Simulation summary

With DFT (PBEsol), we obtain for GaGeLi(11-20) surface (P6$_{3}$mc) (10.5-Å-thick slab) (remark: doubtful) a density of states N(E) averaged over approximately E$_{F}$ ± 0.2 eV of 0.121 states/eV per atom.
With DFT-LDA, we obtain for Al$_{2}$Mg(11-20) surface (P-3m1) (5.9-Å-thick slab) a mean nearest-neighbour (NN) spacing of 2.823 angstrom, a film thickness measured between the outermost atomic centers of 4.708 angstrom and a minimum atomic pair distance r$_{min}$ of 2.745 angstrom.
Calculations on the (11-20) surface of HfSe (P-6m2) (7.0 Å film) with DFT (PBEsol) (remark: doubtful: the gap is so narrow that the bands may be crossed or inverted) yield a calculated E$_{g}$^dir of 0.223 eV.
With PET-OMat-S (machine-learned potential), we obtain for Pb$_{4}$S$_{4}$SeSn$_{2}$Te (Amm2) an ω$_{max}$(Γ) of the simulation cell of 227.7 1/cm.
With DFT (PBEsol), we obtain for CNZr$_{2}$(11-20) surface (R-3m) (6.5-Å-thick slab) a density of states N(E) averaged over approximately E$_{F}$ ± 0.2 eV of 0.503 states/eV per atom.
Calculations on a sheet of MoS$_{4}$W (Pmmn) (3-layer slab) with HSE06@PBE yield an electron affinity (EA) of 3.82 eV.
With EAM (force field), we obtain for CoFe$_{2}$Ni(110) surface (Pmmm) (7.9-Å-thick slab) a γ$_{surf}$ of 1.59 J m⁻².
Calculations on a neutral palladium monovacancy in CaPd$_{2}$Si$_{2}$ (I4/mmm) (25-atom supercell) with TPSS yield a density of states N(E) averaged over approximately E$_{F}$ ± 0.4 eV of 0.506 states/eV per atom.
With DFT-LDA, we obtain for a (110) film of MgO$_{2}$Zn (~8 Å slab cut parallel to {100} of the cubic parent structure, with Sn occupying the outermost Zn sites) an ionization potential of 4.78 eV.
Calculations on a sheet of Sn2S3Se (Cm) (1 layer) with MACE-MPA-0+D3(BJ) (machine-learned potential) yield a cleaving energy of 0.37 J m⁻².
With DFT (PBE), we obtain for the (110) surface of TiCrN2 (P4/mmm) (8.4 Å film) a mean nearest-neighbour (NN) spacing of 2.041 angstrom, a film thickness measured between the outermost atomic centers of 6.377 angstrom and a minimum atomic pair distance r$_{min}$ of 1.956 angstrom.
With PET-OMat-S (machine-learned potential), we obtain for AlCu(110) surface (P4/mmm) (3.9-Å-thick slab) a γ$_{surf}$ of 1.19 J m⁻².
With DFT (PBEsol), we obtain for iron incorporated on the copper sublattice (12-fold site) in cuprostibite (Cu$_{2}$Sb) (1 out of 16) a density of states N(E) averaged over approximately E$_{F}$ ± 0.4 eV of 0.370 states/eV per atom, an electron spin polarization in an energy window around E$_{F}$ of -16.64 %, a cell spin magnetic moment of 2.334 μ_B and a largest atomic spin magnetic moment of 2.230 μ_B.
With GLLB-SC, we obtain for As$_{2}$CdSrZn (P3m1) a calculated E$_{g}$^dir of 0.526 eV.
With PET-OMat-S (machine-learned potential), we obtain for Bi substituting for Te (next to 1 Cd and 3 Hg) in CdHg2Te3 (P3m1) (1 in 12) an energy of substitution of 1.13 eV.
With DFT-LDA, we obtain for a neutral antimony antisite on the phosphorus site in Al$_{5}$As$_{3}$PSb (R3m) (40-site supercell, all Δμ = 0 relative to the elemental phases) an E$_{form}$ of 1.00 eV.
With HSE06 hybrid DFT, we obtain for Lu$_{3}$Ni$_{4}$Sb$_{4}$Y (P-43m) (remark: doubtful: it includes the strain energy of another functional's geometry) an energy of mixing ΔE$_{mix}$ (reference states: LuNiSb and YNiSb, both in space group F-43m) of 1.172 meV atom⁻¹.
Calculations on the (10-10) surface of wurtzite ZnTe (P63mc) (7.4 Å film) with DFT (PBEsol) yield a γ$_{surf}$ of 0.29 J m⁻². When ZnTe (F-43m) is measured, the surface energy is 0.56 J/m² ((110) face, fracture energy, fracture experiments).
With MACE-MPA-0 (machine-learned potential), we obtain for anti-CdI2-type OTi$_{2}$(10-10) surface (P-3m1) (10.2-Å-thick slab) a γ$_{surf}$ of 2.07 J m⁻².
Calculations on CGePb$_{2}$(11-20) surface (R3m) (8.2-Å-thick slab) with DFT-LDA (remark: doubtful: it includes the strain energy of another functional's geometry) yield a γ$_{surf}$ of 1.10 J m⁻².
With r2SCAN meta-GGA, we obtain for the (11-20) surface of Ta2BP (R-3m) (10.0 Å film) a vacuum work function of 4.43 eV.
Calculations on HfPtSi (F-43m) with optB88-vdW yield a calculated largest E$_{g}$ near the Fermi energy of 1.248 eV and a calculated ε(lowest unoccupied) − ε(highest occupied) of 1.248 eV.
With MACE-MPA-0+D3(BJ) (machine-learned potential), we obtain for a sheet of GaGeTe (R-3m) (2-layer slab) a cleaving energy of 0.25 J m⁻².
With DFT-LDA, we obtain for a sheet of GaInSTe (remark: doubtful) an ionization potential of 5.54 eV.
Calculations on cobalt incorporated on the gold sublattice in AlAuFeMn (F-43m) (1 out of 8) with DFT (PBEsol) yield an energy of substitution of -0.56 eV.
With DFT-LDA, we obtain for a neutral P vacancy (site 2 of 5) in Ga6P5As (P3m1) (36-atom cell, from the pure elements) (remark: doubtful: it includes the strain energy of another functional's geometry) an E$_{form}$ of 3.64 eV.
Calculations on Tm2CdS4 (Fd-3m) with DFT-LDA yield an a of 10.92 angstrom, a ρ of 5.896 g/cm3, a mean nearest-neighbour (NN) spacing of 2.545 angstrom and a Cd–neighbour distance averaged over the 4 closest atoms of 2.501 angstrom. Experimentally, it has a = 11.1 Å (spinel) and a density of 5.64 g/cm³ (spinel, X-ray density).
With PET-OMAD-S (machine-learned potential), we obtain for a neutral carbon antisite on the sulfur site in CSZr$_{2}$ MAX phase (32-site supercell, all Δμ = 0 relative to the elemental phases) an E$_{form}$ of 3.62 eV.
Calculations on a neutral aluminum antisite on the arsenic site (next to 4 Ga) in AlAs$_{3}$Ga$_{2}$ (P3m1) (24-atom supercell) with BLYP yield a calculated ε(lowest unoccupied) − ε(highest occupied) of 0.000 eV.
Calculations on the (010) surface of TiTaNbC3 (Imm2) (6.6 Å film) with MACE-MPA-0 (machine-learned potential) yield a γ$_{surf}$ of 2.00 J m⁻².
With PBEsol+SOC, we obtain for C$_{2}$SiTaTi$_{2}$ (P3m1) a density of states N(E) averaged over approximately E$_{F}$ ± 0.4 eV of 0.327 states/eV per atom.
With DFT-LDA, we obtain for Si$_{2}$V (Fddd) a formation enthalpy of -0.55 eV/atom. Experiment gives Si2V (P6222) a formation enthalpy of -30 kcal/mol (298 K).